Computed values

## the reaction Zr(C2H5)Cl3* → Zr(C2H4)Cl3* + H* on Al-terminated D023-ZrAl3(110)
r²SCAN+rVV10//rev-vdW-DF2 results
remark: the same calculation in rev-vdW-DF2 missed its lab check; the barrier may be too low, as DFT didn't follow the whole path
barrier height from the adsorbed reactant to the transition state: 0.68 eV

## isolated Bi(ads) at step B (triangular microfacet) of Au(111)
transition-state theory on PBEsol with r²SCAN+rVV10's prefactor results
remark: the same calculation in r2SCAN+rVV10 missed its lab check on barriers; the prefactor is assumed, and may be tenfold off
frequency per pathway of exchange descent at the step edge at 25 °C: 7.5e+08 s⁻¹
frequency per pathway of exchange descent at the step edge at 100 °C: 3.5e+09 s⁻¹
frequency per pathway of exchange descent at the step edge at 250 °C: 2.1e+10 s⁻¹
frequency per pathway of exchange descent at the step edge at 400 °C: 5.6e+10 s⁻¹

## amorphous 1:3:6 indium-gallium-zinc oxide, O atom (bonded to 1 Ga and 3 Zn at 1.87 to 2.03 Å), pristine structure from quench run 8
r²SCAN with semicore states results
remark: such values missed their lab check; a learned potential made the glass
¹⁷O quadrupolar coupling constant C_Q: -2.12 MHz

## bare Cu(111), one impact of a neutral 50 eV Ar atom, incident at 30° from the normal, on a line that passes 0.53 Å from Cu at the top and 1.92 Å from Cu at the top, slab at 0 K
r²SCAN+rVV10 on r²SCAN geometries results
remark: not checked against measurements; one trajectory, not a mean
permanent energy change of the relaxed substrate and any sputtered or scattered species at rest, referenced to the unbombarded substrate and free projectile: 1.92 eV

## BAs (F-43m) with Mg on 3.12% of the B sites (1.1×10²¹ cm⁻³), periodic array of neutral dopants, at the undoped r2SCAN lattice, no spin-orbit coupling
HSE06 on r²SCAN geometries results
remark: not checked against measurements
penetration of the Fermi level into the valence band: 0.310 eV
depth of EF below the CB edge: 1.911 eV

## amorphous InGaZnO4 with a low mass density of 5.53 g cm⁻³, O atom (bonded to 1 In, 1 Ga and 1 Zn; to 1 In, 1 Ga and 2 Zn without the defect; 2.23 Å from the defect) at an O vacancy with one H 3.2 Å away (charge -1; as H on metal; the missing O was bonded to 3 In and 1 Ga; the metals nearest to the vacant site are Zn at 1.4 Å, In at 1.8 Å, In at 2.3 Å, Ga at 3.0 Å and Ga at 3.5 Å)
HSE06 on r²SCAN geometries results
remark: such values missed their lab check; a learned potential made the glass; metals trap two of the electrons, and in HSE06 such forms are almost never as stable as charge +1; includes a lasting rearrangement of the glass
¹⁷O quadrupolar coupling constant C_Q: 5.89 MHz

## the gas-phase dissociative ionization e⁻ + Te(NEt2)(OH) → Te(NEt2) + OH⁺ + 2 e⁻
B2GP-PLYP-D3(BJ)//ωB97X-D3(BJ) results
remark: not checked against measurements
thermodynamic threshold (T = 0 K): 15.58 eV

## InP, H–O defect pair (H_i–O_P), charge +2, Cs symmetry, atom: the defect's H, with 1 O as neighbours
r2SCAN results
remark: the structure may be metastable in r2SCAN
largest principal self-force constant with all other atoms frozen: 45.6 eV/Å²
intermediate principal value of the onsite force-constant tensor Φii (all other atoms clamped): 3.05 eV/Å²
on-site IFC (softest axis, other atoms fixed): 1.33 eV/Å²
H − D isotopic difference in harmonic zero-point vibrational energy (ZPVE): 88 meV

## CdMg3Te4 [P-43m], Ti interstitial, ordered alloy
HSE06 results
remark: a lower state may be missing; this method missed its lab check on levels
PL band width W(300 K) for hole capture by the +1 state: 0.30 eV

## lutetium-doped Hf0.5Zr0.5O2 in the polar Pca2_1 phase, Lu on 6.25% of cation sites with compensating V_O on 1.56% of O sites, (111) film, equibiaxial strain 0%, one SQS realization (Hf15Zr15Lu2O63), lowest unconstrained path found for polarization switching in 32 f.u.
r²SCAN+rVV10 results
cell volume per cation at the saddle point: 33.64 Å^3
calculated band-gap energy (at the transition state): 4.2 eV

## Al2Au [Fm-3m], free-standing (110) nanofilm (thickness 0.21 nm), 1-atomic-layer slab
PBEsol on rescaled r²SCAN geometries results
density of states at the Fermi level: 0.888 states/(eV atom)

## bare AlN(10-10), etch step *AlCl + Cl2(g) → *AlCl-Cl + Cl (on 1 Al), where Cl is shared with Al (Cl2 splitting its Cl-Cl bond; once the site has reacted with 1 Cl2), 0.93 nm² cell
r²SCAN+rVV10 results
remark: the product is barely a minimum
ZPE correction to the reaction energy (separated reactants → product): 0.02 eV